DFT results

zinc blende GaAs, B_{Ga}–O_{As} center, charge 0, spin 1/2, about C3v symmetry, nucleus: As with 1 B at 2.06 Å and 3 Ga at 2.47 to 2.49 Å, 2.06 Å from the atom with the most spin, mean of 3 alike / DFT-HSE06 (remark: this charge is never the stable one; the isotropic part lacks core polarization; in a test radical the isotropic part was over 25% off the all-electron value) / ⁷⁵As A-tensor principal value closest to zero: -29.6 MHz / ⁷⁵As principal hyperfine coupling constant of intermediate magnitude: -39.2 MHz / largest-magnitude principal value of the ⁷⁵As hyperfine tensor: -44.7 MHz